Calculated properties

Within hybrid DFT (HSE06), orthorhombic Mg<sub>3</sub>Hf<sub>2</sub>ZrNi<sub>3</sub> [Amm2] is found to have a calculated band-gap energy of 0.00 eV.

Within rVV10, trigonal Ge<sub>2</sub>MgSb<sub>7</sub>Te<sub>14</sub> [P3m1] (pair arrangement: intermediate) is found to have a calculated HOMO-LUMO energy gap ΔE<sub>HL</sub> of 0.000 eV.

Within r²SCAN+SOC, orthorhombic Pt<sub>2</sub>Cu [Cmcm] is found to have a mean atomic volume of 14.1 A^3/atom.

Within MACE-MPA-0 (machine-learned potential), a neutral Zn-on-Mg antisite (site 2 of 2) in MgZnO2 [P-421m] (32-atom cell, from the pure elements) is found to have a formation energy E<sub>f</sub> of 2.31 eV.

monoclinic Mn<sub>2</sub>SnS<sub>6</sub> [C2/m] was studied in rVV10, where its magnetization M equals 0.66 μB/atom.

Within hybrid DFT (HSE06), Y2TaNbN4O2 [Pm] is found to have a polycrystalline transverse sound velocity of 3.243 km s⁻¹ and a Debye temperature from elastic wave velocities of 460.8 K.

Within DFT-PBEsol, monoclinic CaMg<sub>2</sub>Hg<sub>3</sub>O<sub>6</sub> [C2/m] is found to have a formation energy of -1.65 eV/atom.

tetragonal BaCa<sub>3</sub>Sb<sub>2</sub>O [I4mm] was studied in rSCAN, where its mean atomic volume equals 28.6 A^3/atom.